Computed values

Formula & Case & Method & Remark & Result \\
\hline
Hf0.5Zr0.5O2, polar orthorhombic phase (Pca21) & (111) film at 0% biaxial strain, one quasi-random Hf16Zr16O64 cell & LDA & not checked against measurements & mean static dielectric constant at fixed strain 22.7; out-of-plane static dielectric constant at fixed strain 22.8; one third of the trace of the optical dielectric tensor 5.33; static dielectric constant along the long a axis at fixed strain 20.1; static relative permittivity εr along the b axis at constant strain 25.1; static k value along the polar c axis at fixed strain 23.0 \\
titanium-doped tetragonal-phase ZrO2 (P42/nmc), doping level 9.38% of cation sites & stress-free, one quasi-random Zr29Ti3O64 cell & r2SCAN+rVV10 & this method missed its lab check; the cell is held, and may deform if free & mean static dielectric constant at fixed strain 50.0; smallest principal value of εr^S (static) 18.8; intermediate principal static κ at fixed strain 63.1; maximum principal value of the clamped static dielectric tensor (constant strain) 68.2 \\
Hf0.5Zr0.5O2 with the monoclinic P21/c structure and 12.5% cationic substitution by Sn & stress-free, one quasi-random Hf14Zr14Sn4O64 cell & PBEsol & - & mean static dielectric constant at fixed strain 19.1; smallest principal value of εr^S (static) 15.8; intermediate principal static κ at fixed strain 19.7; maximum principal value of the clamped static dielectric tensor (constant strain) 21.8 \\
HfO2 with the monoclinic P21/c structure and 12.5% cationic substitution by Ce & clamped to the polar phase's (001) plane at +2% biaxial strain, in its own lowest orientation, one quasi-random Hf28Ce4O64 cell & r2SCAN+rVV10 & not checked against measurements & mean static dielectric constant at fixed strain 19.4; εr,⊥ (static, clamped), long axis and twofold axis in the film's plane 21.9; one third of the trace of the optical dielectric tensor 4.81; smallest principal value of εr^S (static) 16.8; intermediate principal static κ at fixed strain 19.4; maximum principal value of the clamped static dielectric tensor (constant strain) 21.9 \\
polar orthorhombic (space group No. 29) HfO2 co-substituted with La (12.5% of cation sites) and Ti (6.25% of cation sites) plus compensating O-site vacancies (3.12% of O sites) & stress-free, one quasi-random Hf26La4Ti2O62 cell & r²SCAN & the polar phase is strongly distorted & mean static dielectric constant at fixed strain 25.8; static dielectric constant along the long a axis at fixed strain 21.7; static relative permittivity εr along the b axis at constant strain 27.4; static k value along the polar c axis at fixed strain 28.4 \\
Be-doped m-HfO2 (P21/c), 3.12 cat% Be, with 1.56% compensating O vacancies & clamped to the polar phase's (001) plane at 0% biaxial strain, in its own lowest orientation, one quasi-random Hf31BeO63 cell & r2SCAN+rVV10 & not checked against measurements & mean static dielectric constant at fixed strain 17.1; clamped static out-of-plane κ for the long axis along the film normal and the 2-fold axis in the film plane 14.5; one third of the trace of the optical dielectric tensor 4.53; smallest principal value of εr^S (static) 14.2; intermediate principal static κ at fixed strain 18.5; maximum principal value of the clamped static dielectric tensor (constant strain) 18.7 \\
monoclinic (P21/c) HfO2 with B on 12.5% of the cation sites and compensating vacancies on 3.12% of the O sites & stress-free, one quasi-random Hf28B4O62 cell & r2SCAN+rVV10 & - & mean static dielectric constant at fixed strain 15.3; smallest principal value of εr^S (static) 13.4; intermediate principal static κ at fixed strain 15.6; maximum principal value of the clamped static dielectric tensor (constant strain) 16.9 \\
Yb-doped m-ZrO2 (P21/c), 12.5 cat% Yb, with 3.12% compensating O vacancies & stress-free, one quasi-random Zr28Yb4O62 cell & HSE06 & - & mean static dielectric constant at fixed strain 18.5; smallest principal value of εr^S (static) 16.0; intermediate principal static κ at fixed strain 19.5; maximum principal value of the clamped static dielectric tensor (constant strain) 20.1 \\
polar Pca2₁ HfO2 containing Lu on 6.25% of cation sites together with compensating O-site vacancies on 1.56% of O sites & stress-free, one quasi-random Hf30Lu2O63 cell & PBEsol & - & mean static dielectric constant at fixed strain 22.0; static dielectric constant along the long a axis at fixed strain 19.7; static relative permittivity εr along the b axis at constant strain 23.9; static k value along the polar c axis at fixed strain 22.6 \\
In-doped, O-deficient tetragonal Hf0.5Zr0.5O2 (P42/nmc) with In on 12.5% of cation sites and compensating vacancies on 3.12% of O sites & stress-free, one quasi-random Hf14Zr14In4O62 cell & r²SCAN & the same calculation in r2SCAN+rVV10 missed its lab check; the tetragonal cell is distorted, and is tetragonal only on average; the cell is held, and may deform if free; linear only in small fields; functionals disagree widely & mean static dielectric constant at fixed strain 32.1; smallest principal value of εr^S (static) 22.3; intermediate principal static κ at fixed strain 33.5; maximum principal value of the clamped static dielectric tensor (constant strain) 40.4 \\
cerium-doped tetragonal-phase Hf0.5Zr0.5O2 (P42/nmc), doping level 25% of cation sites & stress-free, one quasi-random Hf12Zr12Ce8O64 cell & r²SCAN & the same calculation in r2SCAN+rVV10 missed its lab check; the tetragonal cell is distorted, and is tetragonal only on average & mean static dielectric constant at fixed strain 44.9; smallest principal value of εr^S (static) 23.5; intermediate principal static κ at fixed strain 51.5; maximum principal value of the clamped static dielectric tensor (constant strain) 59.6 \\
perovskite-phase SrTiO3 with Ba occupying 1 of the Sr sites in 4 formula units & (001) film at -2% biaxial strain, space group Cmm2, pseudocubic axes a ≤ b, single domain at 0 K and fixed strain & LDA & the same calculation in r2SCAN+rVV10 missed its lab check; for one orientation of the dopants; the cell is polar, so this may be a frozen ferroelectric's response; omits the quantum motion that keeps real SrTiO3 non-polar & mean static relative permittivity 87.5; static out-of-plane permittivity 59.0; zero-frequency relative permittivity along a 93.9; b-axis static dielectric constant 110; static dielectric tensor component εcc 59.0 \\
coherent rutile TiO2/ZrO2 multilayer with periodic (100) stacking & 1 and 3 cation planes in turn, stress-free, space group P2, the ideal rutile cell's axes, single domain at 0 K and fixed strain & PBEsol & the same calculation in r2SCAN+rVV10 missed its lab check; the cell is polar, so this may be a frozen ferroelectric's response; undoped rutile TiO2 comes out much too soft & mean static relative permittivity 37.3; static dielectric constant perpendicular to the layers 39.4; zero-frequency relative permittivity along a 39.4; b-axis static dielectric constant 40.6; static dielectric tensor component εcc 31.8 \\
anatase TiO2 co-doped with 1 Y and 1 P on Ti sites per 8 formula units & lowest arrangement found, stress-free, space group Cm, the ideal anatase cell's axes a ≤ b, single domain at 0 K and fixed strain & r2SCAN+rVV10 with PBEsol's Born charges and ε∞ & this method missed its lab check; the anatase cell is partly reconstructed & mean static relative permittivity 25.2; zero-frequency relative permittivity along a 25.0; b-axis static dielectric constant 35.4; static dielectric tensor component εcc 15.3 \\
Ta,N-codoped t-Hf0.5Zr0.5O2 (P42/nmc) with 6.25% Ta on the cation sublattice and 3.12% N on the anion sublattice & stress-free, one quasi-random Hf15Zr15Ta2O62N2 cell & PBEsol & the same calculation in r2SCAN+rVV10 missed its lab check; the cell is held, and may deform if free; functionals disagree widely & mean static dielectric constant at fixed strain 61.2; smallest principal value of εr^S (static) 20.0; intermediate principal static κ at fixed strain 71.9; maximum principal value of the clamped static dielectric tensor (constant strain) 91.8 \\
(Al, F) co-doped rutile TiO2 with 1 Al replacing Ti and 1 F replacing O in 8 formula units & lowest arrangement found, stress-free, space group Cm, the ideal rutile cell's axes a ≤ b, single domain at 0 K and fixed strain & LDA & the same calculation in r2SCAN+rVV10 missed its lab check; undoped rutile TiO2 comes out much too soft & mean static relative permittivity 94.9; zero-frequency relative permittivity along a 85.3; b-axis static dielectric constant 85.3; static dielectric tensor component εcc 114 \\